When monoclinic Ag2Y2SeS3 in Cm is calculated with PET-OMAD-S (machine-learned potential), the volume is 23.1 Å^3/atom. When cubic WMgSrBaO6 in F-43m (at a pressure of 5 GPa) is calculated with SevenNet-0 (machine-learned potential), the volume is 13.0 Å^3/atom.